orthorhombic Ca3CrN3 in Cmcm, orthorhombic, (010) facet
functional: RPBE
adsorption energy of intact N2 (RPBE): -0.52 eV

orthorhombic La7In3O2 in Cmmm, orthorhombic, (010) facet
functional: RPBE
adsorption energy of intact N2 (RPBE): -0.52 eV

orthorhombic CaYNi4Si4 in Cmmm, orthorhombic, (131) facet
functional: RPBE
adsorption energy of intact N2 (RPBE): -0.28 eV

hexagonal ScRuSi in P-62m, hexagonal, (11-21) facet
functional: RPBE
adsorption energy of intact N2 (RPBE): -0.37 eV

hexagonal LaRuInH2 in P63/mmc, hexagonal, (10-12) facet
functional: RPBE
adsorption energy of intact N2 (RPBE): -0.67 eV